DFT results

We ran r2SCAN on the point defect Vac_Si[0] (site 4 of 6) in monoclinic VMoPt4Si6 (#6) (24-atom cell, from the pure elements) and found that its formation energy is 2.8 eV.
We ran r2SCAN+SOC on the tetragonal HfTi2V2N5(110) surface (#139) (8.5 Å film) (remark: doubtful: it includes the strain energy of another functional's geometry) and found that its surface energy is 1.3 J/m2.
We ran PBEsol on tetragonal CdBe3Te4 (#121) and found that its formation energy is -0.3 eV/atom.
When the rhombohedral Sr2BiI(11-20) surface (#166) (4.9 Å film) is calculated with r2SCAN, the calculated smallest direct gap is 1.407 eV.